DFT results

Calculations on the Li<sub>i</sub>-Al<sub>Hf</sub> complex in baddeleyite-type HfO<sub>2</sub> (charge +1, spin 1/2, about C1 symmetry, nucleus: O with 3 Hf at 2.05 to 2.12 Å, 4.93 Å from the atom with the most spin) with HSE06 hybrid DFT (remark: the sign means little, as η is near 1) yield an e²qQ/h for ¹⁷O of -0.69 MHz and an EFG asymmetry parameter η of 0.97.
With r2SCAN on HSE06 geometries, we obtain for an Y<sub>Ge</sub> center in α-quartz GeO<sub>2</sub> (No. 152) (charge +1, spin 1, about C1 symmetry, nucleus: O with 1 Ge at 1.71 Å and 1 Y at 2.07 Å, 2.78 Å from the atom with the most spin) (remark: a lower, rearranged state exists; the ground state is unsure) an e²qQ/h for ¹⁷O of -5.55 MHz and a spin density integrated over the atom's Voronoi cell of 0.062 electrons.
Calculations on Hf on Al's site next to Zr on Al's site in α-Al2O3 (R-3c) (charge +1, spin 1/2, about C3 symmetry, nucleus: O with 2 Al at 1.86 to 1.87 Å, 1 Hf at 2.13 Å and 1 Zr at 2.18 Å, 2.18 Å from the atom with the most spin, mean of 3 alike) with r2SCAN on HSE06 geometries yield an e²qQ/h for ¹⁷O of -2.83 MHz and a spin density integrated over the atom's Voronoi cell of 0.052 electrons.
With r2SCAN on HSE06 geometries, we obtain for a Ga<sub>Zr</sub> center in monoclinic ZrO<sub>2</sub> (charge 0, spin 1/2, about C1 symmetry, nucleus: O with 1 Ga at 2.03 Å and 2 Zr at 2.03 to 2.05 Å, 2.71 Å from the atom with the most spin) (remark: a lower, rearranged state exists) an e²qQ/h for ¹⁷O of -0.81 MHz and a spin density integrated over the atom's Voronoi cell of 0.032 electrons.
Calculations on the Y<sub>Hf</sub>-Sc<sub>Hf</sub> complex in ordered Hf<sub>0.5</sub>Zr<sub>0.5</sub>O<sub>2</sub> (No. 7) (polar orthorhombic phase, Hf and Zr in alternate (001) planes, charge -1, spin 1/2, about C1 symmetry, nucleus: O with 2 Hf at 2.05 to 2.13 Å and 1 Zr at 2.17 Å, 4.96 Å from the atom with the most spin) with r2SCAN on HSE06 geometries (remark: this charge is never the stable one) yield an e²qQ/h for ¹⁷O of 0.93 MHz and a spin density integrated over the atom's Voronoi cell of 0.038 electrons.